Simulation summary

Within HSE06 on r²SCAN geometries, an O atom (bonded to 1 In and 2 Ga; 3.85 Å from the defect) at an O vacancy holding two H (charge +2; as one H on metal and a hydroxyl; the missing O was bonded to 1 In, 1 Ga and 1 Zn; nearest metals Ga at 1.8 Å, Zn at 2.1 Å, In at 2.1 Å, Ga at 3.0 Å and Zn at 3.6 Å) in amorphous In-Ga-Zn oxide (In:Ga:Zn = 2:1:1) (remark: such values missed their lab check; a learned potential made the glass; includes a lasting rearrangement of the glass) is found to have a ¹⁷O quadrupole coupling C_Q (eQV_zz/h) of 4.58 MHz. polar orthorhombic (space group No. 29) HfO2 with Sn on 3.12% of cation sites and uncompensated V_O on 3.12% of the O sublattice (σ = 0, single SQS configuration, Hf31SnO62) was studied in DFT (PBEsol) (remark: not checked against measurements), where its mean static dielectric constant at fixed strain equals 23.0, its average ion-clamped dielectric constant ε∞ equals 5.47, its ε11^S (static, a = long axis) equals 20.6, its static relative permittivity εr along the b axis at constant strain equals 24.4 and its static dielectric tensor component ε33 at fixed strain, with 3 along the polar axis c equals 24.0.